Simulation summary

Hf₂CrMn₃ (R3̄m, no. 166), substitutional rhenium on the manganese site, site fraction 1/12 by PBEsol+DMFT => largest lasting moment of a d shell in the paramagnet 1.205 μB, largest instantaneous moment of a d shell 2.405 μB
Ti₂NbCN₂ (I4mm, no. 107), (100) surface plane, 4.6 Å thick layer by HSE06 hybrid DFT (remark: doubtful) => density of states within about 0.2 eV of the Fermi level 0.336 states/eV per atom
Ru2ZnAl3 (P4/mmm) by GGA-PBEsol => lowest optical phonon at the zone centre (negative if imaginary) 122.1 cm⁻¹
PtBi₂ (Pnnm, no. 58) by r²SCAN+SOC (remark: doubtful) => density of states within about 0.2 eV of the Fermi level 0.392 states/eV per atom
Sr₄Cu₄Bi₃Sb (Imm2, no. 44) by r2SCAN meta-GGA => shear modulus (Hill average) 33.11 GPa, Young's modulus (Hill average) 80.81 GPa, energy of mixing from SrCuBi and SrCuSb in the P63/mmc structure 1.518 meV/atom, Poisson's ratio (Hill average) 0.220, longitudinal speed of sound in a polycrystal 3.667 km/s, transverse speed of sound in a polycrystal 2.196 km/s
RbLaSe₂ (R3̄m, no. 166), (112̄0) surface plane, 8.8 Å thick layer by HSE06 hybrid DFT => mean distance to the nearest neighbour 3.025 Å, distance between the film's outermost nuclei 6.909 Å, shortest distance between two atoms 2.847 Å
V-phase Sc₂AlSi₂, neutral boron at an interstitial site, periodic cell with 30 atoms by GGA-PBEsol => density of states within about 0.4 eV of the Fermi level 0.399 states/eV per atom
ordered AlP₀.₆Sb₀.₄ (Imm2, no. 44), neutral vacant phosphorus site (site 1 of 2), 50-atom cell, μ_i = μ_i(pure element) by r2SCAN meta-GGA => formation energy 4.07 eV
Sr3Gd4O9 (R3) by GGA-PBEsol => largest spin moment on one atom 6.841 μB
Au₅Cu₄, (001) film, ≈7-Å-thick layer by DFT-LDA => density of states within about 0.2 eV of the Fermi level 0.241 states/eV per atom
alpha-Ti₂O₃, (112̄0) surface plane, 7.6 Å thick layer by HSE06 hybrid DFT (remark: doubtful: this k-mesh is coarse for a metal) => ionization energy 4.21 eV
Hf₂NbSe₂Te₄ (P3m1, no. 156), neutral vacant selenium site (site 1 of 2), periodic cell with 36 atoms by r²SCAN+D3(BJ) => density of states within about 0.4 eV of the Fermi level 0.434 states/eV per atom